{"formula": "NiPt", "sg": "Cmcm, #63", "xc": "r²SCAN", "partial DOS of Ni 3d states at EF per eV and Ni atom": 1.29, "partial DOS of Pt 5d states at EF per eV and Pt atom": 0.51}
{"formula": "Sr2NiPt3Sb4", "sg": "P-4m2, #115", "xc": "r²SCAN", "partial DOS of Sr 4d states at EF per eV and Sr atom": 0.38, "partial DOS of Ni 3d states at EF per eV and Ni atom": 1.08, "partial DOS of Pt 5d states at EF per eV and Pt atom": 0.34, "partial DOS of Sb 5s states at EF per eV and Sb atom": 0.072, "partial DOS of Sb 5p states at EF per eV and Sb atom": 0.46}
{"formula": "CaNi2Al2", "sg": "P4/nmm, #129", "xc": "r²SCAN", "partial DOS of Ca 3d states at EF per eV and Ca atom": 0.36, "partial DOS of Ni 3d states at EF per eV and Ni atom": 0.55, "partial DOS of Al 3p states at EF per eV and Al atom": 0.47}
{"formula": "La2CoZnC", "sg": "P4/mmm, #123", "xc": "r²SCAN", "partial DOS of La 5d states at EF per eV and La atom": 0.79, "partial DOS of La 4f states at EF per eV and La atom": 0.099, "partial DOS of Co 3d states at EF per eV and Co atom": 0.55, "partial DOS of Zn 3d states at EF per eV and Zn atom": 0.012, "partial DOS of C 2p states at EF per eV and C atom": 0.14}
{"formula": "Sc6Co5Ru", "sg": "Immm, #71", "xc": "r²SCAN", "partial DOS of Sc 3d states at EF per eV and Sc atom": 0.18, "partial DOS of Co 3d states at EF per eV and Co atom": 0.17, "partial DOS of Ru 4d states at EF per eV and Ru atom": 0.17}
{"formula": "Sc3Pd3Ge2Si", "sg": "P-62m, #189", "xc": "r²SCAN", "partial DOS of Sc 3d states at EF per eV and Sc atom": 0.70, "partial DOS of Pd 4d states at EF per eV and Pd atom": 0.44, "partial DOS of Ge 4s states at EF per eV and Ge atom": 0.024, "partial DOS of Ge 4p states at EF per eV and Ge atom": 0.39, "partial DOS of Si 3p states at EF per eV and Si atom": 0.59}
{"formula": "CaSc4Al5", "sg": "P4/mmm, #123", "xc": "r²SCAN", "partial DOS of Ca 3d states at EF per eV and Ca atom": 0.33, "partial DOS of Sc 3d states at EF per eV and Sc atom": 0.66, "partial DOS of Al 3p states at EF per eV and Al atom": 0.16}
{"formula": "Au5Ge2Sb2", "sg": "C2/m, #12", "xc": "r²SCAN", "partial DOS of Au 5d states at EF per eV and Au atom": 0.12, "partial DOS of Ge 4s states at EF per eV and Ge atom": 0.10, "partial DOS of Ge 4p states at EF per eV and Ge atom": 0.50, "partial DOS of Sb 5s states at EF per eV and Sb atom": 0.049, "partial DOS of Sb 5p states at EF per eV and Sb atom": 0.62}
{"formula": "Hf4AuIn", "sg": "P4/mmm", "xc": "r²SCAN", "partial DOS of Hf 5d states at EF per eV and Hf atom": 0.59, "partial DOS of Au 5d states at EF per eV and Au atom": 0.057, "partial DOS of In 5s states at EF per eV and In atom": 0.059, "partial DOS of In 5p states at EF per eV and In atom": 0.39}
{"formula": "MnZrSe4", "sg": "C2/m, #12", "xc": "r2SCAN+rVV10", "partial DOS of Mn 3d states at EF per eV and Mn atom": 0.18, "partial DOS of Zr 4d states at EF per eV and Zr atom": 0.090, "partial DOS of Se 4p states at EF per eV and Se atom": 0.26}
{"formula": "Cs4TlCe3Se8", "sg": "R-3m", "xc": "r2SCAN+rVV10", "partial DOS of Tl 6s states at EF per eV and Tl atom": 0.98, "partial DOS of Tl 6p states at EF per eV and Tl atom": 0.015, "partial DOS of Ce 5d states at EF per eV and Ce atom": 0.13, "partial DOS of Ce 4f states at EF per eV and Ce atom": 4.91, "partial DOS of Se 4p states at EF per eV and Se atom": 0.20}
{"formula": "EuPb3", "sg": "Pm-3m", "xc": "r²SCAN", "partial DOS of Eu 5d states at EF per eV and Eu atom": 0.24, "partial DOS of Eu 4f states at EF per eV and Eu atom": 0.13, "partial DOS of Pb 6s states at EF per eV and Pb atom": 0.021, "partial DOS of Pb 6p states at EF per eV and Pb atom": 0.20}
{"formula": "Sc6Ir5Cu", "sg": "Cmmm, #65", "xc": "r²SCAN", "partial DOS of Sc 3d states at EF per eV and Sc atom": 0.33, "partial DOS of Ir 5d states at EF per eV and Ir atom": 0.25, "partial DOS of Cu 3d states at EF per eV and Cu atom": 0.19}
{"formula": "Zr2PtGa8", "sg": "P4/mmm, #123", "xc": "r²SCAN", "partial DOS of Zr 4d states at EF per eV and Zr atom": 0.53, "partial DOS of Pt 5d states at EF per eV and Pt atom": 0.13, "partial DOS of Ga 4s states at EF per eV and Ga atom": 0.067, "partial DOS of Ga 4p states at EF per eV and Ga atom": 0.18}
{"formula": "NiPt5", "sg": "C2/m, #12", "xc": "r²SCAN", "partial DOS of Ni 3d states at EF per eV and Ni atom": 0.55, "partial DOS of Pt 5d states at EF per eV and Pt atom": 0.90}
{"formula": "Sc3Hf2Co2", "sg": "C2/m, #12", "xc": "r²SCAN", "partial DOS of Sc 3d states at EF per eV and Sc atom": 0.58, "partial DOS of Hf 5d states at EF per eV and Hf atom": 0.99, "partial DOS of Co 3d states at EF per eV and Co atom": 0.32}